First-principles data

[SG4] RbGaBiH (P3m1): volume = 27 Å³/atom
[SevenNet-l3i5 (machine-learned potential)] FeAuAs4 (P2/m) (remark: doubtful: it relaxed to a cell whose proportions differ from the given one's by over 8%): volume = 18 Å³/atom
[DFT-PBEsol] FeB-type HfSi (Pnma): elastic Debye temperature = 405.7 K
[DFT (LDA)] Pt2Ag3 (R-3m): density of states within about 0.2 eV of the Fermi level = 0.390 states/eV per atom